DFT results

Crystal, Case, Method, Remark, Result
amorphous In-Ga oxide (In:Ga = 1:2), "O atom (bonded to 1 In and 2 Ga at 1.85 to 2.22 Å), defect-free, quenched sample 8", HSE06 on r2SCAN geometries, such values missed their lab check; a learned potential made the glass, ¹⁷O C_Q 5.92 MHz
a-In–Ga–Zn–O with cation ratio In:Ga:Zn = 1:2:1, "O atom (bonded to 1 In, 1 Ga and 1 Zn; 3.27 Å from the defect) at an O vacancy (charge 0; the missing O was bonded to 2 In and 1 Ga; nearest metals Zn at 1.5 Å, Ga at 1.8 Å, In at 2.2 Å, In at 2.4 Å and In at 3.7 Å)", DFT (r2SCAN), such values missed their lab check; a learned potential made the glass, ¹⁷O C_Q 5.25 MHz; quadrupolar asymmetry 0.63
amorphous oxide of In and Ga in the atomic ratio 2:1, "O atom (bonded to 3 In and 1 Ga; 2.53 Å from the defect) at an O vacancy holding one H (charge +1; as H on metal; the missing O was bonded to 4 In; nearest metals In at 2.0 Å, In at 2.3 Å, In at 2.4 Å, In at 2.5 Å and In at 3.3 Å)", HSE06 on r2SCAN geometries, such values missed their lab check; a learned potential made the glass; includes a lasting rearrangement of the glass, ¹⁷O C_Q -2.32 MHz
amorphous oxide of In and Zn in the atomic ratio 1:3, "O atom (bonded to 4 Zn; 3.06 Å from the defect) at interstitial H (charge -1; as H on metal; nearest metals Zn at 1.6 Å, Zn at 1.7 Å, Zn at 2.0 Å, Zn at 2.6 Å and Zn at 3.4 Å)", HSE06 on r2SCAN geometries, such values missed their lab check; a learned potential made the glass; usually not the lowest form at this charge, ¹⁷O C_Q 2.75 MHz
amorphous Ga-Zn oxide (Ga:Zn = 2:1), "O atom (bonded to 2 Ga and 1 Zn; 2.75 Å from the defect) (the higher in coupling of 2 such) at an O vacancy (charge 0; the missing O was bonded to 3 Ga; nearest metals Ga at 1.4 Å, Ga at 1.6 Å, Ga at 2.0 Å, Zn at 3.4 Å and Ga at 3.5 Å)", DFT (r2SCAN), such values missed their lab check; a learned potential made the glass, ¹⁷O C_Q 5.55 MHz; quadrupolar asymmetry 0.47
low-density non-crystalline InGaZnO4 (mass density 5.53 g/cm³), "O atom (bonded to 2 In, 1 Ga and 1 Zn; 3.93 Å from the defect) at an O vacancy with one H 2.7 Å away (charge -1; as H on metal; the missing O was bonded to 2 In and 1 Zn; the metals nearest to the vacant site are Zn at 1.7 Å, In at 1.7 Å, In at 2.3 Å, Zn at 3.2 Å and In at 3.3 Å)", DFT (r2SCAN), "such values missed their lab check; a learned potential made the glass; metals trap two of the electrons, and in HSE06 such forms are almost never as stable as charge +1", ¹⁷O C_Q 1.42 MHz; quadrupolar asymmetry 0.43
a-In–Ga–Zn–O with cation ratio In:Ga:Zn = 3:1:1, "O atom (bonded to 2 In and 2 Zn at 1.94 to 2.29 Å), defect-free, melt-quenched sample 6", DFT (r2SCAN), such values missed their lab check; a learned potential made the glass, ¹⁷O C_Q -1.72 MHz; quadrupolar asymmetry 0.84
amorphous In-Ga-Zn oxide (In:Ga:Zn = 1:1:2), "O atom (bonded to 2 In and 2 Zn at 1.99 to 2.32 Å), defect-free, quenched sample 7", HSE06 on r2SCAN geometries, such values missed their lab check; a learned potential made the glass, ¹⁷O C_Q 1.85 MHz
amorphous In-Ga-Zn oxide (In:Ga:Zn = 3:2:1), "O atom (bonded to 2 In and 2 Ga; to 1 In and 2 Ga without the defect; 2.55 Å from the defect) at an O vacancy (charge 0; the missing O was bonded to 2 In and 2 Ga; nearest metals Ga at 1.7 Å, Ga at 1.8 Å, In at 2.0 Å, In at 2.4 Å and In at 3.5 Å)", LAK on r2SCAN geometries, such values missed their lab check; a learned potential made the glass; includes a lasting rearrangement of the glass, ¹⁷O C_Q -3.34 MHz
amorphous oxide of Ga and Zn in the atomic ratio 1:2, "O atom (bonded to 2 Ga and 1 Zn; 3.41 Å from the defect) at an O vacancy (charge +2; the missing O was bonded to 1 Ga and 2 Zn; nearest metals Zn at 1.9 Å, Ga at 2.2 Å, Zn at 2.6 Å, Ga at 3.2 Å and Ga at 3.9 Å)", DFT (r2SCAN), such values missed their lab check; a learned potential made the glass; includes a lasting rearrangement of the glass, ¹⁷O C_Q 4.85 MHz; quadrupolar asymmetry 0.29
a-In–Ga–Zn–O with cation ratio In:Ga:Zn = 1:3:6, "O atom (bonded to 2 Ga and 1 Zn; 3.45 Å from the defect) at an O vacancy (charge 0; the missing O was bonded to 4 Zn; nearest metals Zn at 1.6 Å, Zn at 1.8 Å, Zn at 1.8 Å, Zn at 2.9 Å and Zn at 3.1 Å)", HSE06 on r2SCAN geometries, such values missed their lab check; a learned potential made the glass, ¹⁷O C_Q 5.64 MHz
a-In–Ga–Zn–O with cation ratio In:Ga:Zn = 1:1:4, "O atom (bonded to 2 In and 1 Ga; 3.22 Å from the defect) at an O vacancy (charge 0; the missing O was bonded to 1 In and 3 Zn; nearest metals Zn at 1.5 Å, Zn at 1.6 Å, Zn at 1.6 Å, In at 2.4 Å and Zn at 3.6 Å)", LAK on r2SCAN geometries, such values missed their lab check; a learned potential made the glass, ¹⁷O C_Q 3.70 MHz
amorphous oxide of In and Zn in the atomic ratio 2:1, "O atom (bonded to 3 In at 2.04 to 2.12 Å), defect-free, melt-quenched sample 6", DFT (r2SCAN), such values missed their lab check; a learned potential made the glass, ¹⁷O C_Q 5.12 MHz; quadrupolar asymmetry 0.50
amorphous oxide of Ga and Zn in the atomic ratio 1:5, "O atom (bonded to 1 Ga and 2 Zn; 2.80 Å from the defect) at an O vacancy holding two H (charge 0; as two H on metals; the missing O was bonded to 1 Ga and 3 Zn; nearest metals Ga at 1.8 Å, Zn at 2.0 Å, Zn at 2.7 Å, Zn at 2.8 Å and Zn at 3.1 Å)", HSE06 on r2SCAN geometries, such values missed their lab check; a learned potential made the glass, ¹⁷O C_Q 4.62 MHz
amorphous In-Ga-Zn oxide (In:Ga:Zn = 2:1:3), "O atom (bonded to 2 In and 1 Ga; to 2 In, 1 Ga and 1 Zn without the defect; 2.84 Å from the defect) at an O vacancy (charge +2; the missing O was bonded to 2 In and 2 Zn; nearest metals In at 2.4 Å, In at 2.4 Å, Zn at 2.6 Å, Zn at 3.4 Å and Zn at 3.5 Å)", DFT (r2SCAN), such values missed their lab check; a learned potential made the glass, ¹⁷O C_Q 4.25 MHz; quadrupolar asymmetry 0.55
a-In–Ga–Zn–O with cation ratio In:Ga:Zn = 1:4:1, "O atom (bonded to 2 Ga and 1 Zn; 3.02 Å from the defect) at an O vacancy holding one H (charge +1; as H on metal; the missing O was bonded to 1 In and 2 Ga; nearest metals Ga at 2.1 Å, In at 2.5 Å, Ga at 2.6 Å, Ga at 3.2 Å and Ga at 3.4 Å)", LAK on r2SCAN geometries, such values missed their lab check; a learned potential made the glass, ¹⁷O C_Q 4.50 MHz